Task: estimate the PBE result for a lead dopant on an aluminum site (Pb_{Al}) (site 2 of 3) in GaAl6 [R-3m] (1 in 24) (remark: doubtful: it includes the strain energy of another functional's geometry).
Answer: substitution energy 1.75 eV

Q: What does LDA give for Si substituting for N (site 2 of 3) in YSc4N5 [R-3m] (1 in 15) (remark: doubtful: it includes the strain energy of another functional's geometry)?
A: The substitution energy is 6.60 eV.

Q: What does rev-vdW-DF2 give for an arsenic dopant on a selenium site (As_{Se}) (site 5 of 5) in Pt3SSe5 [Cm] (1 in 15)?
A: The substitution energy is 0.13 eV.

Task: estimate the r2SCAN+D3(BJ)-ATM result for an antimony dopant on a selenium site (Sb_{Se}) (site 1 of 3) in SnPtSSe3 [P3m1] (1 in 12) (remark: doubtful: it includes the strain energy of another functional's geometry).
Answer: substitution energy 0.64 eV